formula  space group  theory  remark  result
LuAlSi  Cmcm  r2SCAN  metallic, and in good metals electrons carry most of the heat  electronic thermal conductivity from the Wiedemann–Franz law at 300 K 51 W/mK; bulk modulus divided by modulus of rigidity 1.37; longitudinal speed of sound 5.32 km/s; speed of sound (transverse waves) 3.24 km/s; average speed of sound 3.57 km/s; Debye temp. 404 K; minimum lattice contribution to the thermal conductivity 0.94 W/mK
Pt12VTi3  P4/mmm  r2SCAN  -  absolute value of the spin moment μS at the V site (SOC included) 1.82 Bohr magnetons; net spin moment with SOC 1.87 μB per formula unit
AuCeSiH  P-3m1  r2SCAN  -  ρλ product along the least favorable axis 41.4 ×10⁻¹⁶ Ω m²
Ru3Ta2Hf  P4/mmm  r2SCAN  -  volume-normalized absorption cross section of a small nanosphere in water (400–700 nm) 7.9 μm²/μm³; volume-normalized absorption cross section of a small nanosphere in water (700–1350 nm) 7.2 μm²/μm³